Calculated properties

Y3PdZn3Si2 in P31m, neutral Pd interstitial, 27-atom cell
functional: DFT-r2SCAN
density of states within about 0.4 eV of the Fermi level: 0.390 states/eV per atom

La2Pt6Pd2P in Cm, No. 8, neutral Pt vacancy (VPt) (6-fold site), supercell size: 33 atoms
functional: DFT-PBEsol
density of states within about 0.4 eV of the Fermi level: 0.469 states/eV per atom

D03 Fe3Si, Re at the Fe position (ReFe) (next to 8 Fe), 1 out of 24
functional: r²SCAN-L
remark: doubtful: the cell isn't fully relaxed
density of states within about 0.4 eV of the Fermi level: 0.804 states/eV per atom
spin polarisation near the Fermi level: 14.32 %
net spin moment of the cell: 35.85 μB
largest spin moment on one atom: 2.582 μB

cubic Laves phase TiCo2, Ga at the Co position (GaCo), dopant: Ga, 6.25%
functional: HSE03
density of states within about 0.4 eV of the Fermi level: 0.949 states/eV per atom

HfPt6Ag in P4/mmm, neutral Pt vacancy (next to 4 Ag and 8 Pt), 32-atom cell
functional: optPBE-vdW
density of states within about 0.4 eV of the Fermi level: 0.792 states/eV per atom

Sc6Sb5Se in C2/m, neutral Sc vacancy (site 1 of 2), 36-atom cell
functional: DFT-HSE06
density of states within about 0.4 eV of the Fermi level: 0.148 states/eV per atom

Ba2Pt4Ga3Sb in C222, No. 21, neutral Ga on the Ba site (GaBa), supercell size: 30 atoms
functional: HISS
density of states within about 0.4 eV of the Fermi level: 0.324 states/eV per atom

Zr2Si in I4/mcm, No. 140
functional: HISS
density of states within about 0.4 eV of the Fermi level: 0.352 states/eV per atom

Ti2Rh in I4/mmm, No. 139, Mg at the Rh position (MgRh), 1 out of 9
functional: DFT-r2SCAN
density of states within about 0.4 eV of the Fermi level: 0.607 states/eV per atom

Ir5Rh3 in P4/mmm, Ag substituting for Rh (site 2 of 2), 16.7% Ag
functional: revTPSS
density of states within about 0.4 eV of the Fermi level: 1.132 states/eV per atom

TaMoRuCoRh4 in Amm2, No. 38
functional: SOGGA
density of states within about 0.4 eV of the Fermi level: 0.728 states/eV per atom
energy of mixing from TaMoRuCo5 and TaMoRuRh5 in the Amm2 structure: 17.83 meV/atom

Fe4Al3B2 in P4/mmm, No. 123
functional: BEEF-vdW
density of states within about 0.4 eV of the Fermi level: 0.520 states/eV per atom

Ti2NbMo5 in I4/mmm, neutral Mo vacancy (next to 2 Mo, 2 Nb and 4 Ti), 32-atom cell
functional: r²SCAN+D3(BJ)-ATM
density of states within about 0.4 eV of the Fermi level: 0.988 states/eV per atom

PdAu6Cu in P4/mmm, No. 123, neutral Au on the Cu site (AuCu), supercell size: 32 atoms
functional: HSEsol
density of states within about 0.4 eV of the Fermi level: 0.245 states/eV per atom

Pt2Pd4B in Fddd, In substituting for Pd, 1 in 16
functional: DFT-PBEsol
density of states within about 0.4 eV of the Fermi level: 0.770 states/eV per atom

α-Pt2Si
functional: DFT-HSE06
density of states within about 0.4 eV of the Fermi level: 0.221 states/eV per atom

Y2OBr2 in C2/m, No. 12
functional: rev-vdW-DF2
density of states within about 0.4 eV of the Fermi level: 0.510 states/eV per atom

Y2Sb in I4/mmm, Si substituting for Sb, 1 in 10
functional: DFT-PBEsol
density of states within about 0.4 eV of the Fermi level: 1.037 states/eV per atom

V2W in Fd-3m, No. 227
functional: TPSS
density of states within about 0.4 eV of the Fermi level: 0.677 states/eV per atom

BaCuBiAs in P4/nmm, No. 129, neutral Ba vacancy (VBa), supercell size: 32 atoms
functional: r²SCAN+D4
density of states within about 0.4 eV of the Fermi level: 0.536 states/eV per atom

LaRh2P2 in Cmme, No. 67
functional: DFT-HSE06
density of states within about 0.4 eV of the Fermi level: 0.319 states/eV per atom

CoPd2PtNi8B4 in Cm
functional: DFT-r2SCAN
density of states within about 0.4 eV of the Fermi level: 0.692 states/eV per atom
spin polarisation near the Fermi level: -15.63 %
largest spin moment on one atom: 1.812 μB
energy of mixing from PdPtNi4B2 and CoPdNi4B2 in the Amm2 structure: -7.440 meV/atom

Y2Rh5P2 in P4/mmm, No. 123, Te at the P position (TeP), 1 out of 8
functional: rev-vdW-DF2
density of states within about 0.4 eV of the Fermi level: 0.478 states/eV per atom

CaY6Se8 in Fm-3m
functional: r²SCAN+SOC
remark: doubtful
density of states within about 0.4 eV of the Fermi level: 0.403 states/eV per atom

MgPt4PdSb in P4/mmm, No. 123, neutral Pt vacancy (VPt), supercell size: 28 atoms
functional: MVS
density of states within about 0.4 eV of the Fermi level: 0.375 states/eV per atom

IrO2 in P42/mnm, Ti substituting for Ir, 1 in 8
functional: r²SCAN+rVV10
density of states within about 0.4 eV of the Fermi level: 0.420 states/eV per atom

Ti3In in Pm-3n, No. 223, Cd at the In position (CdIn), 1 out of 8
functional: DFT-HSE06
density of states within about 0.4 eV of the Fermi level: 0.919 states/eV per atom

TiRe3Pd10Cu2 in Pmmm
functional: DFT-PBEsol
density of states within about 0.4 eV of the Fermi level: 1.177 states/eV per atom
spin polarisation near the Fermi level: 3.87 %
largest spin moment on one atom: 1.887 μB
energy of mixing from Ti2Pd5Cu and Re2Pd5Cu in the I4/mmm structure: 3.410 meV/atom

La3InO3 in C2/m, No. 12, neutral O vacancy (VO) (site 3 of 3), supercell size: 28 atoms
functional: DFT (LDA)
remark: doubtful
density of states within about 0.4 eV of the Fermi level: 0.363 states/eV per atom

SnPt4Se10 in P-3m1, No. 164, Bi at the Sn position (BiSn), 1 out of 4
functional: r²SCAN+D3(BJ)
density of states within about 0.4 eV of the Fermi level: 0.157 states/eV per atom

NbRu3Co2Al4 in P4mm, No. 99
functional: DFT-r2SCAN
density of states within about 0.4 eV of the Fermi level: 0.554 states/eV per atom

Ir2Rh3Pt2 in P-1, No. 2
functional: vdW-DF3-opt2
density of states within about 0.4 eV of the Fermi level: 1.361 states/eV per atom